{"formula": "gaseous Co(O)H2", "case": "name: dihydridooxocobalt", "xc": "binary-encounter-Bethe (BEB) theory on Hartree-Fock orbitals with an ωB97M-V threshold", "remark": "not checked against measurements; Hartree-Fock's electronic state may differ from DFT's; a species has a lower, rearranged form", "total electron-impact ionization cross section at 10 eV [Å²]": 0.0129, "total electron-impact ionization cross section at 12 eV [Å²]": 0.155, "total electron-impact ionization cross section at 15 eV [Å²]": 0.546, "total electron-impact ionization cross section at 20 eV [Å²]": 1.46, "total electron-impact ionization cross section at 30 eV [Å²]": 2.94, "total electron-impact ionization cross section at 50 eV [Å²]": 4.33}
{"formula": "gaseous InCl(NEt2)", "case": "name: chloro(diethylamido)indium", "xc": "binary-encounter-Bethe (BEB) theory on Hartree-Fock orbitals with an ωB97M-V threshold", "remark": "not checked against measurements", "total electron-impact ionization cross section at 10 eV [Å²]": 0.444, "total electron-impact ionization cross section at 12 eV [Å²]": 1.25, "total electron-impact ionization cross section at 15 eV [Å²]": 3.28, "total electron-impact ionization cross section at 20 eV [Å²]": 7.51, "total electron-impact ionization cross section at 30 eV [Å²]": 13.5, "total electron-impact ionization cross section at 50 eV [Å²]": 18.7}
{"formula": "gaseous Ti(vinyl)(OMe)3", "case": "name: trimethoxo(vinyl)titanium", "xc": "binary-encounter-Bethe (BEB) theory on Hartree-Fock orbitals with an ωB97M-V threshold", "remark": "not checked against measurements; Hartree-Fock's electronic state may differ from DFT's", "total electron-impact ionization cross section at 10 eV [Å²]": 0.130, "total electron-impact ionization cross section at 12 eV [Å²]": 0.597, "total electron-impact ionization cross section at 15 eV [Å²]": 2.33, "total electron-impact ionization cross section at 20 eV [Å²]": 6.22, "total electron-impact ionization cross section at 30 eV [Å²]": 12.8, "total electron-impact ionization cross section at 50 eV [Å²]": 18.7}
{"formula": "gaseous SbMe2(NCO)", "case": "name: (isocyanato)dimethylantimony", "xc": "binary-encounter-Bethe (BEB) theory on Hartree-Fock orbitals with an ωB97M-V threshold", "remark": "not checked against measurements", "total electron-impact ionization cross section at 10 eV [Å²]": 0.218, "total electron-impact ionization cross section at 12 eV [Å²]": 0.733, "total electron-impact ionization cross section at 15 eV [Å²]": 1.92, "total electron-impact ionization cross section at 20 eV [Å²]": 4.76, "total electron-impact ionization cross section at 30 eV [Å²]": 9.22, "total electron-impact ionization cross section at 50 eV [Å²]": 13.0}
{"formula": "gaseous SiEt(OMe)3", "case": "name: ethyltrimethoxysilane", "xc": "binary-encounter-Bethe (BEB) theory on Hartree-Fock orbitals with an ωB97M-V threshold", "remark": "not checked against measurements", "total electron-impact ionization cross section at 10 eV [Å²]": 0.000724, "total electron-impact ionization cross section at 12 eV [Å²]": 0.230, "total electron-impact ionization cross section at 15 eV [Å²]": 1.54, "total electron-impact ionization cross section at 20 eV [Å²]": 5.40, "total electron-impact ionization cross section at 30 eV [Å²]": 12.2, "total electron-impact ionization cross section at 50 eV [Å²]": 18.4}
{"formula": "gaseous RuI(CO)3", "case": "name: tricarbonyliodoruthenium", "xc": "binary-encounter-Bethe (BEB) theory on Hartree-Fock orbitals with an ωB97M-V threshold", "remark": "not checked against measurements; Hartree-Fock's electronic state may differ from DFT's", "total electron-impact ionization cross section at 10 eV [Å²]": 0.839, "total electron-impact ionization cross section at 12 eV [Å²]": 2.13, "total electron-impact ionization cross section at 15 eV [Å²]": 4.36, "total electron-impact ionization cross section at 20 eV [Å²]": 7.43, "total electron-impact ionization cross section at 30 eV [Å²]": 12.5, "total electron-impact ionization cross section at 50 eV [Å²]": 16.6}
{"formula": "gaseous SiCpF", "case": "name: (cyclopentadienyl)fluorosilicon", "xc": "binary-encounter-Bethe (BEB) theory on Hartree-Fock orbitals with an ωB97M-V threshold", "remark": "not checked against measurements", "total electron-impact ionization cross section at 10 eV [Å²]": 0.300, "total electron-impact ionization cross section at 12 eV [Å²]": 1.36, "total electron-impact ionization cross section at 15 eV [Å²]": 2.76, "total electron-impact ionization cross section at 20 eV [Å²]": 5.49, "total electron-impact ionization cross section at 30 eV [Å²]": 9.90, "total electron-impact ionization cross section at 50 eV [Å²]": 13.6}
{"formula": "gaseous FeCp(OH)", "case": "name: (cyclopentadienyl)(hydroxo)iron", "xc": "binary-encounter-Bethe (BEB) theory on Hartree-Fock orbitals with an ωB97M-V threshold", "remark": "not checked against measurements; its ionization threshold is unsure; Hartree-Fock's electronic state may differ from DFT's", "total electron-impact ionization cross section at 10 eV [Å²]": 0.467, "total electron-impact ionization cross section at 12 eV [Å²]": 1.17, "total electron-impact ionization cross section at 15 eV [Å²]": 2.46, "total electron-impact ionization cross section at 20 eV [Å²]": 5.37, "total electron-impact ionization cross section at 30 eV [Å²]": 9.94, "total electron-impact ionization cross section at 50 eV [Å²]": 14.0}
{"formula": "gaseous InH3(PMe3)", "case": "name: trihydrido(trimethylphosphine)indium", "xc": "binary-encounter-Bethe (BEB) theory on Hartree-Fock orbitals with an ωB97M-V threshold", "remark": "not checked against measurements", "total electron-impact ionization cross section at 10 eV [Å²]": 0.296, "total electron-impact ionization cross section at 12 eV [Å²]": 1.48, "total electron-impact ionization cross section at 15 eV [Å²]": 3.24, "total electron-impact ionization cross section at 20 eV [Å²]": 6.97, "total electron-impact ionization cross section at 30 eV [Å²]": 12.3, "total electron-impact ionization cross section at 50 eV [Å²]": 16.6}
{"formula": "gaseous AsH2(tBu)", "case": "name: (tert-butyl)arsine", "xc": "binary-encounter-Bethe (BEB) theory on Hartree-Fock orbitals with an ωB97M-V threshold", "remark": "not checked against measurements", "total electron-impact ionization cross section at 10 eV [Å²]": 0.212, "total electron-impact ionization cross section at 12 eV [Å²]": 0.747, "total electron-impact ionization cross section at 15 eV [Å²]": 2.22, "total electron-impact ionization cross section at 20 eV [Å²]": 5.70, "total electron-impact ionization cross section at 30 eV [Å²]": 10.7, "total electron-impact ionization cross section at 50 eV [Å²]": 14.6}
{"formula": "gaseous RuF(CO)2", "case": "name: dicarbonylfluororuthenium", "xc": "binary-encounter-Bethe (BEB) theory on Hartree-Fock orbitals with an ωB97M-V threshold", "remark": "not checked against measurements; Hartree-Fock's electronic state may differ from DFT's", "total electron-impact ionization cross section at 10 eV [Å²]": 0.00982, "total electron-impact ionization cross section at 12 eV [Å²]": 0.161, "total electron-impact ionization cross section at 15 eV [Å²]": 0.780, "total electron-impact ionization cross section at 20 eV [Å²]": 2.30, "total electron-impact ionization cross section at 30 eV [Å²]": 5.55, "total electron-impact ionization cross section at 50 eV [Å²]": 8.78}
{"formula": "gaseous WClBr2", "case": "name: dibromochlorotungsten", "xc": "binary-encounter-Bethe (BEB) theory on Hartree-Fock orbitals with an ωB97M-V threshold", "remark": "not checked against measurements; Hartree-Fock's electronic state may differ from DFT's", "total electron-impact ionization cross section at 10 eV [Å²]": 0.159, "total electron-impact ionization cross section at 12 eV [Å²]": 0.495, "total electron-impact ionization cross section at 15 eV [Å²]": 2.47, "total electron-impact ionization cross section at 20 eV [Å²]": 6.48, "total electron-impact ionization cross section at 30 eV [Å²]": 11.2, "total electron-impact ionization cross section at 50 eV [Å²]": 14.6}
{"formula": "gaseous SiF2(OiPr)", "case": "name: difluoro(isopropoxo)silicon", "xc": "binary-encounter-Bethe (BEB) theory on Hartree-Fock orbitals with an ωB97M-V threshold", "remark": "not checked against measurements", "total electron-impact ionization cross section at 10 eV [Å²]": 0.0765, "total electron-impact ionization cross section at 12 eV [Å²]": 0.243, "total electron-impact ionization cross section at 15 eV [Å²]": 0.748, "total electron-impact ionization cross section at 20 eV [Å²]": 2.86, "total electron-impact ionization cross section at 30 eV [Å²]": 7.07, "total electron-impact ionization cross section at 50 eV [Å²]": 11.2}
{"formula": "gaseous RuMeCl3", "case": "name: trichloro(methyl)ruthenium", "xc": "binary-encounter-Bethe (BEB) theory on Hartree-Fock orbitals with an ωB97M-V threshold", "remark": "not checked against measurements; Hartree-Fock's electronic state may differ from DFT's; a ground state's spin is unsure", "total electron-impact ionization cross section at 10 eV [Å²]": 0.167, "total electron-impact ionization cross section at 12 eV [Å²]": 0.699, "total electron-impact ionization cross section at 15 eV [Å²]": 2.18, "total electron-impact ionization cross section at 20 eV [Å²]": 5.99, "total electron-impact ionization cross section at 30 eV [Å²]": 11.2, "total electron-impact ionization cross section at 50 eV [Å²]": 15.7}
{"formula": "gaseous SiMe(OEt)3", "case": "name: triethoxy(methyl)silane", "xc": "binary-encounter-Bethe (BEB) theory on Hartree-Fock orbitals with an ωB97M-V threshold", "remark": "not checked against measurements", "total electron-impact ionization cross section at 10 eV [Å²]": 0.00580, "total electron-impact ionization cross section at 12 eV [Å²]": 0.220, "total electron-impact ionization cross section at 15 eV [Å²]": 1.68, "total electron-impact ionization cross section at 20 eV [Å²]": 6.76, "total electron-impact ionization cross section at 30 eV [Å²]": 15.2, "total electron-impact ionization cross section at 50 eV [Å²]": 22.9}
{"formula": "gaseous phenol", "xc": "binary-encounter-Bethe (BEB) theory on Hartree-Fock orbitals with an ωB97M-V threshold", "remark": "not checked against measurements", "total electron-impact ionization cross section at 10 eV [Å²]": 0.384, "total electron-impact ionization cross section at 12 eV [Å²]": 1.10, "total electron-impact ionization cross section at 15 eV [Å²]": 2.27, "total electron-impact ionization cross section at 20 eV [Å²]": 4.85, "total electron-impact ionization cross section at 30 eV [Å²]": 9.11, "total electron-impact ionization cross section at 50 eV [Å²]": 12.9}
{"formula": "gaseous Si(OH)(OtBu)", "case": "name: (tert-butoxo)(hydroxo)silicon", "xc": "binary-encounter-Bethe (BEB) theory on Hartree-Fock orbitals with an ωB97M-V threshold", "remark": "not checked against measurements", "total electron-impact ionization cross section at 10 eV [Å²]": 0.179, "total electron-impact ionization cross section at 12 eV [Å²]": 0.588, "total electron-impact ionization cross section at 15 eV [Å²]": 1.74, "total electron-impact ionization cross section at 20 eV [Å²]": 5.09, "total electron-impact ionization cross section at 30 eV [Å²]": 10.4, "total electron-impact ionization cross section at 50 eV [Å²]": 15.0}
{"formula": "gaseous Mo(CO)5(N2)", "case": "name: pentacarbonyl(dinitrogen)molybdenum", "xc": "binary-encounter-Bethe (BEB) theory on Hartree-Fock orbitals with an ωB97M-V threshold", "remark": "not checked against measurements; its ionization threshold is unsure; Hartree-Fock's electronic state may differ from DFT's", "total electron-impact ionization cross section at 10 eV [Å²]": 0.859, "total electron-impact ionization cross section at 12 eV [Å²]": 1.84, "total electron-impact ionization cross section at 15 eV [Å²]": 3.06, "total electron-impact ionization cross section at 20 eV [Å²]": 5.68, "total electron-impact ionization cross section at 30 eV [Å²]": 11.9, "total electron-impact ionization cross section at 50 eV [Å²]": 17.9}
{"formula": "gaseous SbBr2(NH2)", "case": "name: amidodibromoantimony", "xc": "binary-encounter-Bethe (BEB) theory on Hartree-Fock orbitals with an ωB97M-V threshold", "remark": "not checked against measurements", "total electron-impact ionization cross section at 10 eV [Å²]": 0.0361, "total electron-impact ionization cross section at 12 eV [Å²]": 0.710, "total electron-impact ionization cross section at 15 eV [Å²]": 3.01, "total electron-impact ionization cross section at 20 eV [Å²]": 6.60, "total electron-impact ionization cross section at 30 eV [Å²]": 11.0, "total electron-impact ionization cross section at 50 eV [Å²]": 14.1}
{"formula": "gaseous ZnEt(OSiMe3)", "case": "name: ethyl(trimethylsiloxo)zinc", "xc": "binary-encounter-Bethe (BEB) theory on Hartree-Fock orbitals with an ωB97M-V threshold", "remark": "not checked against measurements", "total electron-impact ionization cross section at 10 eV [Å²]": 0.0665, "total electron-impact ionization cross section at 12 eV [Å²]": 0.564, "total electron-impact ionization cross section at 15 eV [Å²]": 2.14, "total electron-impact ionization cross section at 20 eV [Å²]": 6.89, "total electron-impact ionization cross section at 30 eV [Å²]": 13.8, "total electron-impact ionization cross section at 50 eV [Å²]": 19.6}
{"formula": "gaseous SeBr", "case": "name: selenium monobromide", "xc": "binary-encounter-Bethe (BEB) theory on Hartree-Fock orbitals with an ωB97M-V threshold", "remark": "not checked against measurements", "total electron-impact ionization cross section at 10 eV [Å²]": 0.119, "total electron-impact ionization cross section at 12 eV [Å²]": 0.628, "total electron-impact ionization cross section at 15 eV [Å²]": 1.95, "total electron-impact ionization cross section at 20 eV [Å²]": 4.08, "total electron-impact ionization cross section at 30 eV [Å²]": 6.46, "total electron-impact ionization cross section at 50 eV [Å²]": 8.00}
{"formula": "gaseous InMeI2", "case": "name: diiodo(methyl)indium", "xc": "binary-encounter-Bethe (BEB) theory on Hartree-Fock orbitals with an ωB97M-V threshold", "remark": "not checked against measurements", "total electron-impact ionization cross section at 10 eV [Å²]": 0.184, "total electron-impact ionization cross section at 12 eV [Å²]": 1.85, "total electron-impact ionization cross section at 15 eV [Å²]": 4.83, "total electron-impact ionization cross section at 20 eV [Å²]": 9.05, "total electron-impact ionization cross section at 30 eV [Å²]": 13.7, "total electron-impact ionization cross section at 50 eV [Å²]": 16.8}
{"formula": "gaseous Te(NH2)", "case": "name: amidotellurium", "xc": "binary-encounter-Bethe (BEB) theory on Hartree-Fock orbitals with an ωB97M-V threshold", "remark": "not checked against measurements", "total electron-impact ionization cross section at 10 eV [Å²]": 0.677, "total electron-impact ionization cross section at 12 eV [Å²]": 1.57, "total electron-impact ionization cross section at 15 eV [Å²]": 2.85, "total electron-impact ionization cross section at 20 eV [Å²]": 4.58, "total electron-impact ionization cross section at 30 eV [Å²]": 6.68, "total electron-impact ionization cross section at 50 eV [Å²]": 7.94}
{"formula": "gaseous FeCl(CO)3", "case": "name: tricarbonylchloroiron", "xc": "binary-encounter-Bethe (BEB) theory on Hartree-Fock orbitals with an ωB97M-V threshold", "remark": "not checked against measurements; Hartree-Fock's electronic state may differ from DFT's; a ground state's spin is unsure", "total electron-impact ionization cross section at 10 eV [Å²]": 0.0747, "total electron-impact ionization cross section at 12 eV [Å²]": 0.390, "total electron-impact ionization cross section at 15 eV [Å²]": 1.44, "total electron-impact ionization cross section at 20 eV [Å²]": 3.37, "total electron-impact ionization cross section at 30 eV [Å²]": 7.45, "total electron-impact ionization cross section at 50 eV [Å²]": 11.6}